{"compound": "otherwise H-covered Si(001)-2×1", "system": "band of the Si-H stretch of SiH2 bonded to Cl and Ge (2 modes per cell) at the reacting site after the step SiH2Cl2(g) → SiH2Cl* + Cl* (at neighbouring atoms of two dimers in one row (bare Ge and bare Ge)), 2.4 nm² cell", "method": "PBEsol", "remark": "the product may have lower forms", "intensity-weighted average harmonic wavenumber [cm⁻¹]": 2126}